First-principles data

Task: estimate the HSE06 result for As on the O site (As$_{\mathrm{O}}$) in bixbyite In$_2$O$_3$ (M$_{tot}$ = 1 μ_B at q = +4, M$_{tot}$ = 0 μ_B at q = +3) (remark: it has rearranged away from the named sites; one charge is never the lowest (negative U)).
Answer: (+4/+3) transition level above the valence band 1.43 eV and (+4/+3) transition level below the conduction band 1.18 eV

Task: estimate the r2SCAN-D4//ωB97X-D3(BJ) result for the gas-phase ligand exchange Mo((CH3)3CN)2(N(CH3)2)2 + BH3 → MoH((CH3)3CN)2(N(CH3)2) + BH2N(CH3)2 (remark: not checked against measurements).
Answer: molar reaction enthalpy Δ$_r$H at T = 298 K -108.8 kJ/mol

Q: What does RPBE on r2SCAN geometries give for interstitial Rh (Rh$_{\mathrm{i}}$) diffusion in NbSi$_2$ in P6$_2$22 (remark: not checked against measurements)?
A: The E$_m$ along [100] is 1.67 eV, the migration energy for three-dimensional diffusion is 2.05 eV and the solution energy at the highest saddle point, relative to bulk Rh is 3.53 eV.

Task: estimate the harmonic transition-state theory on RPBE//rev-vdW-DF2 result for the surface reaction SiH$_2$I$_2$* → SiHI$_2$* + H* on silicon-terminated NiSi$_2$(111) precovered with 7.8 CO/nm² (surface cell area 1.15 nm²) (remark: the layer has a lower arrangement that the search missed; the surface itself rearranges; counts from the reactant's rearranged layer; the top may be too high, as its layer is in a higher form than the reactant's; the layer is metastable).
Answer: log10 of the reactive sticking probability at 300 °C, assuming no blocking by the layer -16.5

Task: estimate the LDA on r2SCAN+rVV10 geometries result for a short-circuited Ta(111)/wurtzite Al$_{0.86}$B$_{0.14}$N(0001)/Ta(111) capacitor (8 cation planes, ordered, zigzag minority-cation chains, bcc Ta matched to film, single domain) (remark: the same calculation in r2SCAN+rVV10 missed its lab check; an electrode reconstructed; an interface reacted; includes any change in the interface's bonding).
Answer: change in electron barrier height on polarisation reversal (pointing away from the electrode minus towards it) 0.37 eV

Task: estimate the r2SCAN result for Mg on the Cu site (Mg$_{\mathrm{Cu}}$) in cuprite Cu$_2$O (M$_{tot}$ = 0 μ_B at q = +1, M$_{tot}$ = 1 μ_B at q = 0) (remark: it has rearranged away from the named sites; depends on the cell's size).
Answer: mass-weighted atomic displacement between the relaxed +1 and 0 charge states 1.21 amu^½ Å and largest single-atom relaxation between charge states +1 and 0 0.06 Å

Task: estimate the r2SCAN with HSE06 band edges result for Sr on the Dy site (Sr$_{\mathrm{Dy}}$) in C-type Dy$_2$O$_3$ (site 8a, first coordination shell 6 × O, average site–O distance 2.28 Å) (remark: this method missed its lab check).
Answer: q$_{max}$ (stable charge states) 1 e and lower end of the stable charge-state range -1 e

Q: What does harmonic transition-state theory on r2SCAN+rVV10//rev-vdW-DF2 give for the dissociation step O$_2$(ad) → 2 O(ad) on tetragonal WSi$_2$(112) with Si termination and 12.9 × 10¹⁴ preadsorbed O atoms per cm² (surface cell area 1.24 nm²) (remark: the same calculation in rev-vdW-DF2 missed its lab check on clean surfaces' barriers; the surface itself rearranges; the layer rearranges into a higher form than its reference, and a lower one may exist; may include a further rebuilding of the surface)?
A: The log10 of the reverse reaction rate per site in s⁻¹ at unit coverages and 300 °C is -31.2.

Task: estimate the r2SCAN on HSE06 geometries result for the Ti–H complex (Ti$_{\mathrm{Hf}}$–H$_{\mathrm{i}}$) in hafnon (HfSiO$_4$) (charge 0, spin 1/2, about C1 symmetry, nucleus: Si with 4 O at 1.60 to 1.69 Å, 3.86 Å from the atom with the most spin) (remark: the isotropic part lacks core polarization).
Answer: A$_{iso}$(²⁹Si) -2.09 MHz and silicon-29 dipolar hyperfine coupling constant (A∥ − A$_{iso}$)/2 -0.36 MHz

Q: What does ωB97M-V/C-PCM//B3LYP-D4 give for Si–N bond cleavage by F⁻ in the silicon nitride cluster model Si(NH$_2$)$_3$-NH$_2$ in aqueous solution (6 additional explicit water molecules, 1 M etchant, associative mechanism) (remark: this method missed its lab check)?
A: The ΔG(separated reactants → reactant complex) at 25 °C is 27.9 kJ/mol, the G(TS1) − G(separated reactants) for Si–F formation at 25 °C is 60.2 kJ/mol, the relative Gibbs energy of intermediate 1 (adduct, 25 °C, separated reactants = 0) is 47.3 kJ/mol, the ΔG‡(TS2, H transfer) measured from the separated reactants at 25 °C is 44.0 kJ/mol, the ΔG of the second intermediate vs. separated reactants (adduct, 25 °C) is 23.3 kJ/mol and the ΔG(TS3, Si–N cleavage) vs. separated reactants at 25 °C is 45.5 kJ/mol.

Task: estimate the r2SCAN ΔSCF on HSE06 geometries result for an O atom (bonded to 1 H at 0.98 Å and 2 Hf at 2.09 to 2.31 Å; bonded to the added H; 4.1 Å into the amorphous HfO2 from the interface) at an O vacancy with added 2 H (charge +4; 5.3 Å into the amorphous HfO2 from the interface) in a stack of non-crystalline HfO$_2$ layer over a non-crystalline InGaZnO$_4$ underlayer (remark: atoms' shifts narrowly missed their lab check; one small model of the interface; includes a wider rearrangement of the stack; the passivant doesn't stay bonded at the defect).
Answer: O 1s core-level shift relative to the same atom in the defect-free structure 2.28 eV

Q: What does CCSD(T) with measured sublimation enthalpies and rev-vdW-DF2's formation energy of the solid give for the reaction Sc(MeCp)3(g) + 1/3 Si3H8(g) → ScSi(s) + 3 cyclo[C(CH2)CHCHCHCH](g) + 17/6 H2(g)?
A: The ΔH(298 K) of reaction is 5.17 eV.